At the LAK on r²SCAN geometries level, a Zn atom (bonded to 4 O; 3.47 Å from the defect) at an O vacancy (charge +2; the missing O was bonded to 1 In, 2 Ga and 1 Zn; nearest metals In at 2.3 Å, Zn at 2.3 Å, Ga at 2.4 Å, Ga at 2.7 Å and Ga at 2.9 Å) in InGaZnO4 in the amorphous phase (remark: such values missed their lab check; a learned potential made the glass; includes a lasting rearrangement of the glass) shows a ⁶⁷Zn NMR quadrupolar coupling parameter C_Q of 22.2 MHz.